{"formula": "amorphous indium-gallium oxide (2:1 In:Ga)", "case": "In atom (with a share of the trapped electrons; neighbours O at 2.10, 2.18, 2.26, 2.26 and 2.33 Å; nearest metal In at 3.13 Å; 1.9 Å from the defect) at an O vacancy (charge 0; the missing O was bonded to 4 In; nearest metals In at 1.8 Å, In at 1.9 Å, In at 2.4 Å, In at 2.5 Å and Ga at 3.5 Å)", "xc": "LAK ΔSCF on r2SCAN geometries", "remark": "not checked against measurements; a learned potential made the glass", "In 3d core-level binding energy shift relative to the In average in the defect-free film [eV]": -0.58}
{"formula": "O-covered Ti₅Si₃(0001) surface with Si/Ti termination (atomic O adlayer)", "case": "surface cell area 1.44 nm²", "xc": "rev-vdW-DF2", "remark": "the surface itself rearranges; may be far too high, as forms that rebuild the surface were set aside", "electron work function at a surface coverage of 18.8 nm⁻² [eV]": 5.25, "Δq_Bader per adsorbate (mean, negative for electron gain) at 18.8 nm⁻² [e]": -1.41}
{"formula": "cassiterite (tin dioxide)", "case": "calcium-on-tin substitution, charge +1, spin 3/2, about Cs symmetry, nucleus: O with 3 Sn at 2.04 to 2.12 Å, 2.8 Å from the atom with the most spin, mean of 2 alike", "xc": "PBEsol on HSE06 geometries", "remark": "the ground state is unsure; not a gapped ground state in this method", "Fermi contact hyperfine coupling a_iso of ¹⁷O [MHz]": -1.18, "¹⁷O anisotropic hfi parameter (A∥ − a)/2 [MHz]": 2.52, "e²qQ/h for ¹⁷O [MHz]": 5.43, "net unpaired spin inside the atomic Voronoi polyhedron [electrons]": 0.091}
{"formula": "amorphous mixed oxide of indium, gallium and zinc in the atomic proportions 3:2:1", "case": "O atom (bonded to 1 In, 1 Ga and 1 Zn; 3.21 Å from the defect) at interstitial H (charge +1; as a hydroxyl; nearest metals Ga at 2.5 Å, In at 2.7 Å, Zn at 2.8 Å, Ga at 3.1 Å and In at 3.1 Å)", "xc": "HSE06 on r2SCAN geometries", "remark": "such values missed their lab check; a learned potential made the glass; includes a lasting rearrangement of the glass", "C_Q (e²qQ/h) of ¹⁷O [MHz]": 6.31}
{"formula": "amorphous indium-gallium oxide (3:1 In:Ga)", "case": "O atom (bonded to 2 In and 1 Ga; to 3 In and 1 Ga without the defect; 1.77 Å from the defect) at an O vacancy (charge +2; the missing O was bonded to 2 In and 1 Ga; nearest metals Ga at 2.0 Å, In at 2.5 Å, In at 3.0 Å, In at 3.2 Å and Ga at 3.4 Å)", "xc": "DFT-r2SCAN", "remark": "such values missed their lab check; a learned potential made the glass; includes a lasting rearrangement of the glass", "C_Q (e²qQ/h) of ¹⁷O [MHz]": 4.39, "asymmetry ηQ of the quadrupole coupling tensor": 0.79}
{"formula": "polar orthorhombic (Pca21) Hf0.75Zr0.25O2 with Ge on 6.25% of the cation sites", "case": "stress-free, one quasi-random Hf23Zr7Ge2O64 cell, uniform polarization reversal with the polar and spacer layers swapping roles", "xc": "r2SCAN+rVV10", "remark": "another path to the same state is lower", "volume per cation at the transition state [Å³]": 34.95, "computed band gap (at the transition state) [eV]": 4.8}
{"formula": "gaseous CuC3F5O2 in the saturated vapor over solid Cu4(C3F5O2)4 (C3F5O2 has SMILES O=C([O-])C(F)(F)C(F)(F)F)", "case": "molecular crystal, P1̄, Z = 2 (primitive cell), ordered model of the disordered structure", "xc": "rev-vdW-DF2", "remark": "this method missed its lab check on differences between like compounds; melting and decomposition are ignored; this method overstates metal-organics' vapor pressures, on average over tenfold; the crystal's bond lengths may be wrong, to judge by measurements; a very soft mode may overstate the entropy and pressure; this functional's sublimation energies depend on the pseudopotentials", "molar fraction at a saturation vapour pressure of 1 Torr": 2.4e-17}
{"formula": "Ru substituting for Sc at the coincidence interface of Al3Sc(111) with Ru(0001)", "case": "one solute atom per 0.87 nm², matched at 3:13 surface cells, rotated by 16.1°, Ru strained by 2.7% and 2.7%", "xc": "DFT-PBEsol", "remark": "the same calculation in r2SCAN missed its lab check; an idealized interface, with no sites tried inside the Ru; the conductor would break within itself first", "Rice-Wang change in cleavage work per impurity atom (negative when embrittling), impurity left on the Al₃Sc side of the cleaved interface [eV]": 0.08}